{"formula": "aqueous-phase scission of the Si-C linkage by HF₂⁻ in the SiF₃-CH₃ cluster representing an organosilicate low-κ dielectric", "case": "6 further explicit waters, etchant at 1 mol/L, associative path", "xc": "r2SCAN-D4/SMD//B3LYP-D4", "remark": "this method missed its lab check", "activation free energy at 25 °C (largest rise from the reactants or any earlier minimum) [kJ mol⁻¹]": 99.2, "per-bond log10 TST rate (rate in s⁻¹) for 1 M etchant at T = 25 °C": -4.6}
{"formula": "Ge–Ge bond cleavage in the SiGe cluster model GeH(GeH₃)(SiH₃)-GeH₃ by HF₂⁻ in aqueous solution", "case": "3 further explicit waters, etchant at 1 mol/L, direct path with no adduct", "xc": "ωB97M-V/SMD//B3LYP-D4", "remark": "this method missed its lab check; ωB97M-V's barriers for Ge and SiGe are far above those from measured etch rates", "activation free energy at 25 °C (largest rise from the reactants or any earlier minimum) [kJ mol⁻¹]": 148.6, "per-bond log10 TST rate (rate in s⁻¹) for 1 M etchant at T = 25 °C": -13.2, "log_10 of the per-bond second-order Eyring rate constant (M⁻¹ s⁻¹) at 25 °C in the dilute limit": -13.2}
{"formula": "the aqueous oxidation of the Si-H bond of Si(OH)F2-H by peracetic acid", "case": "3 further explicit waters, etchant at 1 mol/L, an alternative to the lowest path found, multistep oxidation", "xc": "ωB97M-V/SMD//B3LYP-D4", "remark": "this method missed its lab check; probably too high, as this functional overestimates saddles with a long O-O bond", "activation free energy at 25 °C (largest rise from the reactants or any earlier minimum) [kJ mol⁻¹]": 85.3}
{"formula": "aqueous cleavage of the Si-O bond of Si(CH2NH2)(OH)2-OSiH3 (a cluster model of a low-k film or a silane's monolayer) by F⁻", "case": "3 further explicit waters, etchant at 1 mol/L, an alternative to the lowest path found, associative path", "xc": "ωB97M-V/C-PCM//B3LYP-D4", "remark": "this method missed its lab check", "activation free energy at 25 °C (largest rise from the reactants or any earlier minimum) [kJ mol⁻¹]": 49.1}
{"formula": "HF pathway for Si–N cleavage of the SiO_xN_y model cluster Si(OSiH₃)₂(NH₂)-NHSiH₃ in water", "case": "3 further explicit waters, etchant at 1 mol/L, associative path", "xc": "PBE0-D3(BJ)/SMD//B3LYP-D4", "remark": "this method missed its lab check; probably overstates the barrier, as another protonated group would leave first; ωB97M-V's Si-N barriers are far below those from measured etch rates", "activation free energy at 25 °C (largest rise from the reactants or any earlier minimum) [kJ mol⁻¹]": 47.3, "per-bond log10 TST rate (rate in s⁻¹) for 1 M etchant at T = 25 °C": 4.5}
{"formula": "aqueous cleavage of the Hf-O bond of Hf(OH)3-OZr(OH)3 (a cluster model of doped or mixed HfO2) by HF", "case": "3 further explicit waters, etchant at 1 mol/L, a path on which the metal first binds the new group", "xc": "r2SCAN-D4/SMD//B3LYP-D4", "remark": "this method missed its lab check; the metal has fewer neighbors than in many solids, so may react far more easily than its film; the metal may hold too few waters; ωB97M-V's barriers on metals are below measured ones; forms with a further bridge, which can be much lower, were left out", "activation free energy at 25 °C (largest rise from the reactants or any earlier minimum) [kJ mol⁻¹]": 66.8, "per-bond log10 TST rate (rate in s⁻¹) for 1 M etchant at T = 25 °C": 1.1}
{"formula": "the aqueous cleavage of the Ge-H bond of GeH(GeH3)F-H (a cluster model of germanium) by water", "case": "3 further explicit waters, in pure water, associative path", "xc": "ωB97M-V/SMD//B3LYP-D4", "remark": "this method missed its lab check; ωB97M-V's barriers for Ge and SiGe are far above those from measured etch rates", "activation free energy at 25 °C (largest rise from the reactants or any earlier minimum) [kJ mol⁻¹]": 142.3, "log10 of the reaction rate per bond in 1/s from the Eyring equation for pure water at 25 °C": -12.1}
{"formula": "the aqueous cleavage of the Si-Si bond of SiH(OSiH3)(SiH3)-SiH3 (a cluster model of silicon's native oxide) by HF2⁻", "case": "3 further explicit waters, etchant at 1 mol/L, associative path", "xc": "r2SCAN-D4/SMD//B3LYP-D4", "remark": "this method missed its lab check; rough, as its top isn't a saddle", "activation free energy at 25 °C (largest rise from the reactants or any earlier minimum) [kJ mol⁻¹]": 80.8, "per-bond log10 TST rate (rate in s⁻¹) for 1 M etchant at T = 25 °C": -1.4}
{"formula": "cleavage of the Si–O bond by H₂O₂ (O–O bond retained) in water for the Si(OSiH₃)F₂-OSiH₃ cluster model of SiO₂", "case": "3 further explicit waters, etchant at 1 mol/L, associative path", "xc": "r2SCAN-D4/SMD//B3LYP-D4", "remark": "this method missed its lab check", "activation free energy at 25 °C (largest rise from the reactants or any earlier minimum) [kJ mol⁻¹]": 69.0, "per-bond log10 TST rate (rate in s⁻¹) for 1 M etchant at T = 25 °C": 0.7}
{"formula": "Si–H cleavage reaction of Si(OH)F₂-H with OH⁻ in water", "case": "3 further explicit waters, etchant at 1 mol/L, associative path", "xc": "PBE0-D3(BJ)/SMD//B3LYP-D4", "remark": "this method missed its lab check", "activation free energy at 25 °C (largest rise from the reactants or any earlier minimum) [kJ mol⁻¹]": 63.2, "per-bond log10 TST rate (rate in s⁻¹) for 1 M etchant at T = 25 °C": 1.7}
{"formula": "H₃O⁺-assisted B–O bond scission by aqueous HF in the BF₂–OSi(OH)₃ cluster model of borosilicate glass", "case": "3 further explicit waters, etchant at 1 mol/L, its parts already together, associative path", "xc": "PBE0-D3(BJ)/SMD//B3LYP-D4", "remark": "this method missed its lab check; rough, as its top isn't a saddle", "activation free energy at 25 °C (largest rise from the reactants or any earlier minimum) [kJ mol⁻¹]": 64.3, "base-10 logarithm of the per-bond Eyring rate in s⁻¹ at 25 °C and a pre-associated etchant concentration of 1 mol L⁻¹": 1.5}
{"formula": "In-O bond breaking by H2O, with assistance from NH₃, in the water-solvated In(OH)₂(H₂O)-OIn(OH)₂(H₂O) cluster model of In₂O₃", "case": "3 further explicit waters, etchant at 1 mol/L, hydrolysis", "xc": "ωB97M-V/SMD//B3LYP-D4", "remark": "this method missed its lab check; the metal has fewer neighbors than in many solids, so may react far more easily than its film; the metal may hold too few waters; ωB97M-V's barriers on metals are below measured ones; forms with a further bridge, which can be much lower, were left out", "activation free energy at 25 °C (largest rise from the reactants or any earlier minimum) [kJ mol⁻¹]": 37.8, "per-bond log10 TST rate (rate in s⁻¹) for 1 M etchant at T = 25 °C": 6.2}
{"formula": "aqueous silicon–hydrogen bond oxidation in the Si(SiH₃)₃–H cluster model of Si with H₂O₂ as the oxidizer", "case": "3 further explicit waters, etchant at 1 mol/L, multistep oxidation", "xc": "PBE0-D3(BJ)/SMD//B3LYP-D4", "remark": "this method missed its lab check", "activation free energy at 25 °C (largest rise from the reactants or any earlier minimum) [kJ mol⁻¹]": 140.0, "per-bond log10 TST rate (rate in s⁻¹) for 1 M etchant at T = 25 °C": -11.7}
{"formula": "aqueous cleavage of the Ge-H bond of GeH(GeH3)2-H (a cluster model of germanium) by water (helped by HF)", "case": "3 further explicit waters, etchant at 1 mol/L, direct path with no adduct", "xc": "PBE0-D3(BJ)/SMD//B3LYP-D4", "remark": "this method missed its lab check; ωB97M-V's barriers for Ge and SiGe are far above those from measured etch rates", "activation free energy at 25 °C (largest rise from the reactants or any earlier minimum) [kJ mol⁻¹]": 151.9, "per-bond log10 TST rate (rate in s⁻¹) for 1 M etchant at T = 25 °C": -13.8}
{"formula": "aqueous-phase oxidation of Si(OH)₃-SiH₃ (a model cluster for silicon) by ClO⁻ at the Si-Si bond", "case": "3 further explicit waters, etchant at 1 mol/L, one-step oxidation", "xc": "DLPNO-CCSD(T)/CBS//B3LYP-D4 plus ωB97M-V/SMD solvation", "remark": "this method missed its lab check", "activation free energy at 25 °C (largest rise from the reactants or any earlier minimum) [kJ mol⁻¹]": 40.0, "per-bond log10 TST rate (rate in s⁻¹) for 1 M etchant at T = 25 °C": 5.8}
{"formula": "hydrolytic cleavage of the gallium–arsenic bond of the GaAs model compound Ga(OH)₂(H₂O)-AsH₂ by H₃O⁺ in aqueous acid", "case": "3 further explicit waters, etchant at 1 mol/L, hydrolysis", "xc": "DLPNO-CCSD(T)/CBS//B3LYP-D4 plus ωB97M-V/SMD solvation", "remark": "this method missed its lab check; the metal has fewer neighbors than in many solids, so may react far more easily than its film; the metal may hold too few waters; ωB97M-V's barriers on metals are below measured ones", "activation free energy at 25 °C (largest rise from the reactants or any earlier minimum) [kJ mol⁻¹]": 78.7, "per-bond log10 TST rate (rate in s⁻¹) for 1 M etchant at T = 25 °C": -1.0}
{"formula": "breaking of the Ge-Si bond in a cluster model of SiGe, GeH(OH)₂-SiH₃, on reaction with HF in the aqueous phase", "case": "3 further explicit waters, etchant at 1 mol/L, an alternative to the lowest path found, associative path", "xc": "PBE0-D3(BJ)/SMD//B3LYP-D4", "remark": "this method missed its lab check; ωB97M-V's barriers for Ge and SiGe are far above those from measured etch rates", "activation free energy at 25 °C (largest rise from the reactants or any earlier minimum) [kJ mol⁻¹]": 157.4}
{"formula": "silicon–carbon bond cleavage by HF under aqueous conditions for SiC or SiCO modeled as the cluster Si(OH)₂F-CH₂SiH₃", "case": "3 further explicit waters, etchant at 1 mol/L, direct path with no adduct", "xc": "LC-ωPBE-D3(BJ)/SMD//B3LYP-D4", "remark": "this method missed its lab check", "activation free energy at 25 °C (largest rise from the reactants or any earlier minimum) [kJ mol⁻¹]": 155.8, "per-bond log10 TST rate (rate in s⁻¹) for 1 M etchant at T = 25 °C": -14.5}
{"formula": "aqueous oxidation of the Si-Si bond of SiH2(OH)-SiH2BH3⁻ (a cluster model of boron-doped silicon) by peracetic acid", "case": "3 further explicit waters, etchant at 1 mol/L, an alternative to the lowest path found, one-step oxidation", "xc": "PBE0-D3(BJ)/SMD//B3LYP-D4", "remark": "this method missed its lab check", "activation free energy at 25 °C (largest rise from the reactants or any earlier minimum) [kJ mol⁻¹]": 85.5}
{"formula": "the aqueous cleavage of the B-O bond of B(OH)F-OSi(OH)3 (a cluster model of borosilicate glass) by F⁻", "case": "3 further explicit waters, etchant at 1 mol/L, associative path", "xc": "ωB97M-V/SMD//B3LYP-D4", "remark": "this method missed its lab check; rough, as its top isn't a saddle", "activation free energy at 25 °C (largest rise from the reactants or any earlier minimum) [kJ mol⁻¹]": 97.8, "per-bond log10 TST rate (rate in s⁻¹) for 1 M etchant at T = 25 °C": -4.3, "log_10 of the per-bond second-order Eyring rate constant (M⁻¹ s⁻¹) at 25 °C in the dilute limit": 1.7}
{"formula": "aqueous reaction GeH₃-OH + HCl (Ge-O bond cleavage)", "case": "3 further explicit waters, etchant at 1 mol/L, its parts already together, an alternative to the lowest path found, direct path with no adduct", "xc": "DLPNO-CCSD(T)/CBS//B3LYP-D4 plus ωB97M-V/SMD solvation", "remark": "this method missed its lab check", "activation free energy at 25 °C (largest rise from the reactants or any earlier minimum) [kJ mol⁻¹]": 48.2}
{"formula": "the aqueous cleavage of the Si-N bond of Si(NH2)3-NHSiF3 (a cluster model of silicon nitride) by HF2⁻", "case": "3 further explicit waters, etchant at 1 mol/L, associative path", "xc": "LC-ωPBE-D3(BJ)/SMD//B3LYP-D4", "remark": "this method missed its lab check; probably overstates the barrier, as another protonated group would leave first; ωB97M-V's Si-N barriers are far below those from measured etch rates", "activation free energy at 25 °C (largest rise from the reactants or any earlier minimum) [kJ mol⁻¹]": 75.5, "per-bond log10 TST rate (rate in s⁻¹) for 1 M etchant at T = 25 °C": -0.4}
{"formula": "aqueous cleavage of the Sn-O bond of Sn(OH)3-OGa(OH)2(H2O) (a cluster model of an oxide of In, Ga, Zn or Sn, such as IGZO or ITO) by HF2⁻", "case": "3 further explicit waters, etchant at 1 mol/L, an alternative to the lowest path found, a path on which the metal first binds the new group", "xc": "r2SCAN-D4/SMD//B3LYP-D4", "remark": "this method missed its lab check; the metal has fewer neighbors than in many solids, so may react far more easily than its film; the metal may hold too few waters; ωB97M-V's barriers on metals are below measured ones; forms with a further bridge, which can be much lower, were left out", "activation free energy at 25 °C (largest rise from the reactants or any earlier minimum) [kJ mol⁻¹]": 56.9}
{"formula": "Si-O bond breaking by H2O, with assistance from H₃PO₄, in the water-solvated Si(OH)₂F-OSi(OH)₃ cluster model of SiO₂", "case": "3 further explicit waters, etchant at 1 mol/L, associative path", "xc": "ωB97M-V/C-PCM//B3LYP-D4", "remark": "this method missed its lab check", "activation free energy at 25 °C (largest rise from the reactants or any earlier minimum) [kJ mol⁻¹]": 53.8, "per-bond log10 TST rate (rate in s⁻¹) for 1 M etchant at T = 25 °C": 3.4}
{"formula": "aqueous cleavage of the Zn-O bond of Zn(OH)(H2O)2-OZn(OH)(H2O)2 (a cluster model of an oxide of In, Ga, Zn or Sn, such as IGZO or ITO) by HF with H3O⁺", "case": "3 further explicit waters, etchant at 1 mol/L, its parts already together, a path on which the metal first binds the new group", "xc": "r2SCAN-D4/SMD//B3LYP-D4", "remark": "this method missed its lab check; the metal has fewer neighbors than in many solids, so may react far more easily than its film; the metal may hold too few waters; ωB97M-V's barriers on metals are below measured ones; forms with a further bridge, which can be much lower, were left out", "activation free energy at 25 °C (largest rise from the reactants or any earlier minimum) [kJ mol⁻¹]": 25.6, "base-10 logarithm of the per-bond Eyring rate in s⁻¹ at 25 °C and a pre-associated etchant concentration of 1 mol L⁻¹": 8.3}
{"formula": "the aqueous cleavage of the Si-N bond of Si(NHSiH3)(OH)2-NHSiH3 (a cluster model of silicon nitride) by HF with H3O⁺", "case": "3 further explicit waters, etchant at 1 mol/L, its parts already together, associative path", "xc": "LC-ωPBE-D3(BJ)/SMD//B3LYP-D4", "remark": "this method missed its lab check; rough, as its top isn't a saddle; ωB97M-V's Si-N barriers are far below those from measured etch rates", "activation free energy at 25 °C (largest rise from the reactants or any earlier minimum) [kJ mol⁻¹]": 41.3, "base-10 logarithm of the per-bond Eyring rate in s⁻¹ at 25 °C and a pre-associated etchant concentration of 1 mol L⁻¹": 5.6}
{"formula": "Ge–Si bond oxidation by H₂O₂ in aqueous solution for the Ge(OSiH₃)(SiH₃)₂-SiH₃ cluster model of SiGe beneath its native oxide", "case": "3 further explicit waters, etchant at 1 mol/L, multistep oxidation", "xc": "r2SCAN-D4/SMD//B3LYP-D4", "remark": "this method missed its lab check; ωB97M-V's barriers for Ge and SiGe are far above those from measured etch rates", "activation free energy at 25 °C (largest rise from the reactants or any earlier minimum) [kJ mol⁻¹]": 81.7, "per-bond log10 TST rate (rate in s⁻¹) for 1 M etchant at T = 25 °C": -1.5}
{"formula": "aqueous oxidation of the Si-Si bond of SiH2-SiH2 in the ring SiH2(SiH2)3 (a cluster model of amorphous silicon) by H2O2", "case": "3 further explicit waters, etchant at 1 mol/L, one-step oxidation", "xc": "LC-ωPBE-D3(BJ)/SMD//B3LYP-D4", "remark": "this method missed its lab check", "activation free energy at 25 °C (largest rise from the reactants or any earlier minimum) [kJ mol⁻¹]": 137.2, "per-bond log10 TST rate (rate in s⁻¹) for 1 M etchant at T = 25 °C": -11.2}
{"formula": "the aqueous cleavage of the Si-N bond of SiF2-NH in the ring SiF2NH(SiH2NH)2 (a cluster model of silicon nitride) by OH⁻", "case": "3 further explicit waters, etchant at 1 mol/L, associative path", "xc": "LC-ωPBE-D3(BJ)/SMD//B3LYP-D4", "remark": "this method missed its lab check; ωB97M-V's Si-N barriers are far below those from measured etch rates", "activation free energy at 25 °C (largest rise from the reactants or any earlier minimum) [kJ mol⁻¹]": 62.1, "per-bond log10 TST rate (rate in s⁻¹) for 1 M etchant at T = 25 °C": 1.9}
{"formula": "the aqueous cleavage of the Si-O bond of SiF3-OSi(OH)F2 (a cluster model of SiO2) by HF2⁻", "case": "3 further explicit waters, etchant at 1 mol/L, an alternative to the lowest path found, associative path", "xc": "PBE0-D3(BJ)/SMD//B3LYP-D4", "remark": "this method missed its lab check; rough, as a constrained structure stands in for a saddle", "activation free energy at 25 °C (largest rise from the reactants or any earlier minimum) [kJ mol⁻¹]": 37.2}
{"formula": "H₃PO₄-mediated Si–N bond cleavage in the Si(NH₂)(OH)₂-NHSiH₃ cluster model of SiN_x in water", "case": "3 further explicit waters, etchant at 1 mol/L, associative path", "xc": "r2SCAN-D4/SMD//B3LYP-D4", "remark": "this method missed its lab check; probably overstates the barrier, as another protonated group would leave first; ωB97M-V's Si-N barriers are far below those from measured etch rates", "activation free energy at 25 °C (largest rise from the reactants or any earlier minimum) [kJ mol⁻¹]": 24.3, "per-bond log10 TST rate (rate in s⁻¹) for 1 M etchant at T = 25 °C": 8.5}
{"formula": "aqueous wet-etch step in which two HF together break the Si-O bond of the SiO₂ model SiF₃-OSiH₃", "case": "3 further explicit waters, etchant at 1 mol/L, its parts already together, an alternative to the lowest path found, associative path", "xc": "r2SCAN-D4/SMD//B3LYP-D4", "remark": "this method missed its lab check", "activation free energy at 25 °C (largest rise from the reactants or any earlier minimum) [kJ mol⁻¹]": 27.4}